compound, space group, system, method, result
Hf4NbC4, I4/m, -3% biaxial strain in the (001) plane, PBEsol+DMFT, max. long-lived d moment (PM state) 0.150 μB; largest unscreened (instantaneous) d-shell local moment 1.658 μB; quasiparticle mass renormalization 1.048
TiCo2Al2, R3m, "-3% uniaxial strain along [0001], other dimensions held", PBEsol+DMFT, max. long-lived d moment (PM state) 0.360 μB; largest unscreened (instantaneous) d-shell local moment 1.648 μB; quasiparticle mass renormalization 1.547
Fe3Ni5, R-3m, -0.8% biaxial strain in the (0001) plane, PBEsol+DMFT, max. long-lived d moment (PM state) 1.829 μB; largest unscreened (instantaneous) d-shell local moment 2.381 μB
Ca4Co3Ir3Pb2, R-3m, -, PBEsol+DMFT, max. long-lived d moment (PM state) 1.120 μB; largest unscreened (instantaneous) d-shell local moment 1.661 μB; quasiparticle mass renormalization 3.283